DFT results

Within PBEsol+U, a neutral F vacancy in KNaTiF6 (P312) (27-atom cell) is found to have a calculated widest gap near the Fermi level of 3.874 eV and a calculated gap between filled and empty levels of 0.811 eV.
Within r²SCAN+rVV10, substitutional Bi on the Si site (site 2 of 3) in ordered Ge0.625Si0.375 (Pm) (1 in 24) is found to have a calculated widest gap near the Fermi level of 0.266 eV and a calculated gap between filled and empty levels of 0.000 eV.
Within DFT-HSE06, substitutional Ir on the Ta site in LaTaO4 (Cmc21) (1 in 4) is found to have a lattice constant a of 3.917 Å, a lattice constant b of 14.72 Å, a lattice constant c of 5.601 Å, a mean distance from the doped site to its 6 nearest neighbours of 1.955 Å and a change in volume per atom of -1.799 %.
Zr substituting for Al in B2 RuAl (Pm-3m) (1 in 16) was studied in LAK (remark: doubtful: it includes the strain energy of another functional's geometry), where its substitution energy equals -0.02 eV.
The (101) facet of ordered Sr0.5Ca1.5Zn (P4/mmm) (14.3 Å film) was studied in r²SCAN+D3(BJ)-ATM (remark: doubtful: it includes the strain energy of another functional's geometry), where its surface energy equals 0.80 J/m².
Within DFT-HSE06, a neutral Y vacancy (next to 3 Ge and 3 Te) in Y8GaGe3Te4 (R-3m) (32-atom cell, from the pure elements) (remark: doubtful: it includes the strain energy of another functional's geometry) is found to have a formation energy of 5.14 eV.
Within DFT-PBEsol, the (010) surface of Ti3Ru3Ni2Al2 (Amm2) (4.1 Å film) is found to have a work function of 4.42 eV.
Within r²SCAN+D3(BJ), substitutional Sb on the Se site (next to 1 Cu and 1 Nb) in KCu2NbSe4 (Pm) (1 in 16) (remark: doubtful) is found to have a calculated widest gap near the Fermi level of 0.906 eV.
Nb5BGe3 (P63/mcm) was studied in rev-vdW-DF2, where its density of states within about 0.4 eV of the Fermi level equals 0.493 states/eV per atom.
Neutral La on the Ag site in La2RhAgBi4 (P-4m2) (32-atom cell, from the pure elements) was studied in DFT-r2SCAN (remark: doubtful: the cell's symmetry or starting geometry may have kept it from a lower structure), where its formation energy equals -0.36 eV.
K2LiAg3V2O8 (P-4) was studied in DFT-PBEsol, where its volume equals 14.3 Å³ per atom.
The (010) facet of Sc6SeS5 (C2/m) (5.5 Å film) was studied in SevenNet-l3i5 (machine-learned potential), where its surface energy equals 0.99 J/m².
BaSrIn (F-43m) was studied in DFT-PBEsol (remark: without LO-TO splitting), where its highest zone-center phonon frequency equals 94 cm⁻¹.
Within DFT-r2SCAN, a neutral Ag-on-Ru antisite in RuAgSn4 (Fmmm) (24-atom cell) is found to have a density of states within about 0.4 eV of the Fermi level of 0.316 states/eV per atom.
Na2LiCa6N3Se3 (C2/m) was studied in PET-OMAD-S (machine-learned potential), where its volume equals 19.4 Å³ per atom.
Within r²SCAN+rVV10, substitutional Se on the S site (3-fold site) in LiMn3S4F2 (P-3m1) (1 in 12) is found to have a density of states within about 0.4 eV of the Fermi level of 0.246 states/eV per atom, a spin polarisation near the Fermi level of 96.03 %, a net spin moment of the cell of 36 μB and a largest spin moment on one atom of 4.319 μB.
Nb6O (C2/m) was studied in r²SCAN+SOC, where its density of states within about 0.4 eV of the Fermi level equals 0.656 states/eV per atom.
A neutral Al vacancy (site 3 of 3) in InAl3As4 (P3m1) (32-atom cell) was studied in PBEsol+D3 (remark: doubtful: the moment doesn't fit the electron count, so bands are partly filled on this k-mesh), where its calculated widest gap near the Fermi level equals 0.842 eV and its calculated gap between filled and empty levels equals 0.000 eV.
Within DFT-PBEsol, Ta2Nb2CrN5 (I4mm) (remark: not the ground state) is found to have a formation energy of -1.01 eV per atom.
Ag4TeO5 (I4/m) was studied in DFT-HSE06, where its calculated smallest direct gap equals 1.009 eV.
Within MACE-MPA-0 (machine-learned potential), Sr2AgGe2 (C2/m) is found to have a volume of 27.3 Å³ per atom.
A neutral Ta vacancy (site 1 of 3) in Ta5Ru6Cu (Immm) (24-atom cell) was studied in DFT-PBEsol, where its density of states within about 0.4 eV of the Fermi level equals 0.453 states/eV per atom.
A neutral O vacancy (site 3 of 4) in Cs2V5O13 (I4mm) (40-atom cell, from the pure elements) was studied in r²SCAN+rVV10 (remark: doubtful: it includes the strain energy of another functional's geometry), where its formation energy equals 4.19 eV.
The (010) surface of Ag2Al (P21/m) (6.0 Å film) was studied in DFT-r2SCAN, where its mean distance to the nearest neighbour equals 2.638 Å, its distance between the film's outermost nuclei equals 4.478 Å and its shortest distance between two atoms equals 2.622 Å.
A slab model of the (010) surface of W4B3 (about 8 Å thick) was studied in vdW-DF3-opt1, where its work function equals 4.89 eV.
Within PBEsol+DMFT, RhAl2 (Fm-3m) is found to have a largest lasting moment of a d shell in the paramagnet of 0.047 μB, a largest instantaneous moment of a d shell of 1.062 μB and a mass enhancement of the quasiparticles of 1.026.
The (110) surface of Ga3PAs2 (Cmc21) (11.6 Å film) was studied in BEEF-vdW, where its ionization potential equals 5.35 eV.
The (100) facet of InGa2P2Sb (Imm2) (8.1 Å film) was studied in DFT-r2SCAN, where its surface energy equals 0.56 J/m².
ZnIn2Se2S2 (Cmm2) was studied in B1WC (remark: doubtful: it includes the strain energy of another functional's geometry), where its energy of mixing from ZnIn2Se4 and ZnIn2S4 in the P-42m structure equals 2.786 meV/atom.
The (100) facet of K2CaSn2S4 (C2/m) (6.5 Å film) was studied in HISS, where its calculated band gap equals 2.55 eV.
Substitutional Ru on the Sn site in rutile SnO2 (1 in 8) was studied in DFT-r2SCAN, where its net spin moment of the cell equals 2 μB and its largest spin moment on one atom equals 1.311 μB.
Within DFT-HSE06, Ag3CuIn3 (P63/mmc) (remark: doubtful: it includes the strain energy of another functional's geometry) is found to have a formation energy of 0.01 eV per atom.